Computed values

ordered HfS0.5Se1.5 (P3m1) was studied in DFT-LDA (remark: doubtful: it includes the strain energy of another functional's geometry), where its E_rel (reference: P-3m1 ordering, 25% unlike pairs) equals -0.099 meV atom⁻¹.